BaZn$_2$(BO$_3$)$_2$ in P$\bar{1}$
functional: r2SCAN meta-GGA
electron density of states mass: 0.51 m_e
effective density of conduction states at 300 K: 9.2e+18 per cm³
distance to the next conduction band: 2.26 eV
hole mass: 3.8 m_e
hole density of states mass: 7.1 m_e
effective density of valence states at 300 K: 4.7e+20 per cm³

La$_4$SiTe$_2$S in P2/m
functional: r2SCAN+rVV10
elastic constant (C44): 54.1 GPa
elastic constant (C55): 53.3 GPa
elastic constant (C66): 38.1 GPa
elastic constant (C15): -23.3 GPa
elastic constant (C25): 22.4 GPa
elastic constant (C35): 0.1 GPa

Ag$_4$Au$_7$Zn in P$\bar{1}$
functional: r2SCAN meta-GGA
plasma frequency: 6.84 eV
rms Fermi velocity: 10.9 ×10⁵ m/s
resistivity times mean free path: 11.9 ×10⁻¹⁶ Ω m²
lowest plasma frequency: 6.30 eV
highest plasma frequency: 7.25 eV
resistivity times mean free path along best axis: 10.5 ×10⁻¹⁶ Ω m²

La$_2$Mg$_2$In$_3$ in Cmcm
functional: r2SCAN meta-GGA
resistivity times mean free path along worst axis: 79.0 ×10⁻¹⁶ Ω m²